Simulation summary

formula & symmetry & functional & result \\
\hline
K3Ta3O6(BO3)2 & P-62m & r2SCAN & average net Bader charge per K atom 0.87 e; average net Bader charge per Ta atom 3.09 e; average net Bader charge per B atom 2.42 e; average net Bader charge per O atom -1.39 e \\
Sr2NiCuGa2 & Ibam & r2SCAN & avg. Bader vol. (Sr) 22.9 Å³; avg. Bader vol. (Ni) 17.3 Å³; avg. Bader vol. (Cu) 17.5 Å³; avg. Bader vol. (Ga) 29.5 Å³ \\